DFT results

Compound; Symmetry; System; Theory; Substitutional energy [eV]
SnSi4C3Ge2; P3m1, No. 156; phosphorus substituting for carbon (PC) (next to 1 Si), 1/9 substitution; r2SCAN meta-GGA; 0.78
Ga7AlAs8; Fmm2; Si substituting for Ga (site 2 of 3), 1 in 14; PET-OMAD-S (machine-learned potential); 0.67
YZrGe; I4/mmm, No. 139; aluminum substituting for germanium (AlGe), 1/10 substitution; HSE06 hybrid DFT; 1.48
SrFe2P4; I4/mmm; As substituting for P, 1 in 16; HSE06 hybrid DFT; 0.69